{"formula": "NiPd3Au2Al3", "sg": "I4mm", "xc": "r2SCAN meta-GGA", "G [GPa]": 46, "Young's modulus [GPa]": 127}
{"formula": "Sr₆Ru₅O₁₈", "sg": "R3̄", "case": "double counting: following, kelvin: 600", "xc": "r2SCAN+DMFT at 600 K, paramagnetic", "calculated paramagnetic-phase band gap from dynamical mean-field theory [eV]": 0.0, "largest instantaneous local magnetic moment along one axis from DMFT [μ_B]": 2.47}
{"formula": "rhombohedral perovskite BiAlO₃", "case": "Si atom occupying an Al lattice site (Si_{Al})", "xc": "a hydrogen-like model (on r2SCAN's band mass)", "remark": "a hydrogen-like estimate", "dopant donor ionisation energy from the conduction-band edge calculated with HSE06 [eV]": 0.00, "HSE06 depth of the defect's deepest level from the nearer band edge [eV]": 0.00}
{"formula": "Sr₃PBr₃", "sg": "I4₁32", "case": "Rb atom occupying a Sr lattice site (Rb_{Sr})", "xc": "the study of a defect (r2SCAN+rVV10, against HSE06's band edges, with one trapped carrier's self-interaction removed)", "ΔEf of the defect at midgap under optimal growth conditions for its formation [eV]": 1.43}